{"compound": "Ni3Pt4Fe3Mn2", "space_group": "Amm2, #38", "method": "DFT-PBE", "magnetic moment [μB per atom]": 1.59}
{"compound": "ZrTe2", "space_group": "P-3m1, #164", "method": "r²SCAN+rVV10", "mean density of states in a window of roughly ±0.2 eV centred on E_F [states/eV per atom]": 0.278, "⟨v_F⟩ [10⁵ m/s]": 5.206}
{"compound": "Pb4SSe3", "space_group": "P4/mmm, #123", "method": "DFT-r2SCAN", "calculated min. direct gap [eV]": 0.553}
{"compound": "NbSnSr2O6", "space_group": "P4/mmm, #123", "method": "DFT-r2SCAN", "mean density of states in a window of roughly ±0.2 eV centred on E_F [states/eV per atom]": 0.329}